DFT results

r²SCAN predicts that Ti2Os3Si [#139] has a net magnetic moment of 0.00 μB/atom.
r²SCAN gives Zn3Si8N10 [P21/m] a net magnetic moment of 0.00 μB/atom.
HSE06 predicts that LiCa4AgAs2Se2 [#59] has a net magnetic moment of 0.00 μB/atom.
r²SCAN+rVV10 predicts that BaZn4S5 [P213] has a net magnetic moment of 0.00 μB/atom.